## gas-phase silylation Sc(Me-amd)Cp2 + SiH4 → Sc(Me-amd)(SiH3)Cp + CpH, Me-amd: N,N'-dimethylacetamidinate
ωB97M-V//ωB97X-D3(BJ) results
remark: not checked against measurements
ΔrH(298 K): 185.6 kJ mol⁻¹
Gibbs free energy of reaction at 100 °C and 1 bar: 168.0 kJ mol⁻¹
Gibbs free energy of reaction at 200 °C and 1 bar: 163.5 kJ mol⁻¹
Gibbs free energy of reaction at 300 °C and 1 bar: 159.0 kJ mol⁻¹
Gibbs free energy of reaction at 400 °C and 1 bar: 154.5 kJ mol⁻¹

## reaction Ir(Me-amd)(CO)2* → Ir(Me-amd)(CO)* + CO* on Ir(111) precovered with 7.4 O per nm², 1.61 nm² cell, Me-amd: N,N'-dimethylacetamidinate
harmonic transition-state theory on rev-vdW-DF2 results
remark: this method missed its lab check on clean surfaces' barriers; the barrier may be too high, as the path starts above the reactants' lowest state; may be too fast, as any rise to the separated fragments isn't counted
log10 k_fwd (s⁻¹) at 200 °C: 6.4
log10 k_fwd (s⁻¹) at 300 °C: 7.5
log10 k_fwd (s⁻¹) at 400 °C: 8.3
log10 γ (reaction probability per gas-phase collision with the surface, no blocking by the layer, 300 °C): 0.0

## diamond cubic elemental silicon, pair made of a substitutional As atom and a substitutional S atom (As_Si–S_Si), charge 0, spin 1/2, about Cs symmetry, nucleus: As with 3 Si at 2.37 Å, part of the defect, 4.01 Å from the atom with the most spin
r2SCAN on HSE06 geometries results
remark: the cell is far too small for this state; rough, as it's sensitive to the k-mesh; the isotropic part lacks core polarization; in a test radical the isotropic part was over 25% off the all-electron value
⁷⁵As isotropic hfcc: 114 MHz
axial hyperfine interaction parameter b for ⁷⁵As (where A∥ = a + 2b): 0.83 MHz

## InAlP2 (P-4m2) with Mg on 3.12% of the In sites (3.4×10²⁰ cm⁻³), ordered alloy, periodic array of neutral dopants, at the undoped r2SCAN lattice, no spin-orbit coupling
r²SCAN results
remark: not checked against measurements
free holes per dopant: 1

## the product complex of the gas-phase ligand exchange InCl3 + Ga(CH3)3 → In(CH3)Cl2 + Ga(CH3)2Cl, singlet
ωB97X-D3(BJ) results
In-Cl internuclear distance for the bond broken in going from reactants to products: 2.50 angstrom
In-Cl MBO (bond broken on reaction): 0.53
Ga-C internuclear distance for the bond broken in going from reactants to products: 4.45 angstrom
Ga-C MBO (bond broken on reaction): 0.00
In-C bond distance (bond that forms during the reaction): 2.12 angstrom
In-C Mayer bond order (bond formed by the reaction): 1.09

## polar orthorhombic (Pca21) HfO₂ with Mg on 6.25% of the cation sites and Nb on 12.5% of the cation sites, stress-free, one quasi-random Hf26Nb4Mg2O64 cell, uniform polarization reversal through the tetragonal structure
HSE06 on r2SCAN+rVV10 geometries results
remark: the tetragonal structure is distorted
computed bandgap energy (at the transition state): 4.48 eV

## C (carbon) in #227, Mg-vacancy complex (Mg_C–Vac_C), charge +1, spin 3/2, about C2h symmetry, nucleus: C with 3 C at 1.48 to 1.52 Å and 1 Mg at 2.10 Å, 2.79 Å from the atom with the most spin, mean of 4 alike
HSE results
remark: a state with opposed spins is lower; the ground state is unsure
smallest-magnitude principal value of the ¹³C hyperfine tensor: 20.0 MHz
middle principal component of the carbon-13 HFC tensor (ordered by magnitude): 20.3 MHz
¹³C hyperfine principal value Azz (largest in magnitude): 54.0 MHz
core polarisation term of the ¹³C isotropic HFCC: -12.7 MHz

## wurtzite GaN in P63mc, Al on Ga's site next to Li on Ga's site, charge 0, spin 1, about C1 symmetry, nucleus: Ga with 4 N at 1.92 to 1.94 Å, 1.94 Å from the atom with the most spin
DD-PBE0 on HSE06 geometries results
⁶⁹Ga nuclear quadrupole coupling eQV_zz/h: 12.5 MHz
spin-up minus spin-down electron count in the atom's Voronoi cell: -0.005 electrons

## hydroxylated anatase TiO2(001), with 4.7 terminal OH per nm², C atom (bonded to 3 H and C; one of 3 alike) of intact adsorbed NEt3, coverage 0.78 per nm²
PBEsol ΔSCF on r2SCAN+rVV10 geometries results
remark: not checked against measurements; the real surface's full reconstruction is left out; at best metastable, as a reacted form is lower
core-level C 1s binding-energy shift (relative to C bonded to 3 H and C in gaseous NEt3): -0.40 eV

## the aqueous cleavage of the Si-Si bond of Si(OH)3-SiH2CH3 (a cluster model of carbon-doped silicon) by HF, 3 further explicit waters, etchant at 1 mol/L, an alternative to the lowest path found, associative path
ωB97M-V/C-PCM//B3LYP-D4 results
remark: this method missed its lab check
Gibbs energy of activation at 25 °C taken as the largest increase from the reactants or any preceding minimum: 129.4 kJ mol⁻¹

## C on Si's site near the interface of nitrided SiO2 on the polar faces of 4H-SiC, 6.4 Å into the 4H-SiC from interface 2, the C face, (000-1), of 4H-SiC against nitrided SiO2, at a site bonded to 4 C
r²SCAN results
remark: one site in one model; the same calculation in HSE06 missed its lab check
effective correlation energy U_eff at charge state 0: 3.93 eV

## monoclinic hafnium dioxide, pair made of a Nb-for-Hf substitution and a Sn-for-Hf substitution (Nb_Hf–Sn_Hf), charge 0, spin 1/2, about C1 symmetry, nucleus: Nb with 7 O at 1.98 to 2.27 Å, part of the defect and with the most spin
PBEsol on HSE06 geometries results
remark: transition-metal guests' couplings missed their lab check; much of the isotropic part may be the PAW potential's error; the PAW potential put a test molecule's isotropic part far off; the orbital term is left out, and may be large
isotropic hyperfine parameter a(⁹³Nb): -126 MHz

## Si₂₇C₁₈O₄₅H₅₄ model of porous organosilicate glass (SiCOH) with two methyls for every three silicon atoms, reaction Si-O + H2S → Si-SH + H-O of one molecule with one Si-O bond, at one 1.63 Å bond picked for a low transition state, with the attacked Si bonded to 3 O and 1 C, and the leaving O to 2 Si at an angle of 144° to the bond
rev-vdW-DF2 on r2SCAN+rVV10 geometries results
remark: not checked against measurements; the glass is a bond-switching model
pre-reactive complex energy relative to the separated reactants (free molecule and empty glass): -0.22 eV

## extra Mn atom in fluorosilicate glass (SiOF) with 7% F, charge +1, mean over cells
DD-PBE0 on r2SCAN geometries results
remark: not checked against measurements; the glass is a bond-switching model
migration barrier over 10 Å from the lowest-energy site: 0.82 eV

## amorphous multicomponent oxide with In, Ga and Zn cations in a mole ratio of 2:1:2, O atom (bonded to 3 In and 1 Zn at 1.96 to 2.45 Å), defect-free, quenched sample 7
r²SCAN results
remark: such values missed their lab check; a learned potential made the glass; the sign means little, as η is near 1
electric quadrupole coupling constant C_Q of the O-17 nucleus: -1.86 MHz
EFG asymmetry parameter η: 0.90

## amorphous Ga-Zn oxide (Ga:Zn = 1:1), O atom (bonded to 2 Ga and 1 Zn; 2.89 Å from the defect) at interstitial H (charge -1; as H on metal; nearest metals Ga at 1.6 Å, Ga at 2.5 Å, Zn at 2.7 Å, Ga at 2.8 Å and Zn at 3.0 Å)
r²SCAN results
remark: not checked against measurements; a learned potential made the glass; usually not the lowest form at this charge; includes a lasting rearrangement of the glass; without the cell's charged background, about 0.2 eV higher per unit of positive charge; with the core hole its sign may differ
initial-state ΔBE(O 1s) vs. the O mean in the defect-free film: -0.25 eV
O 1s BE shift (initial state only, same atom, defective minus pristine): 0.21 eV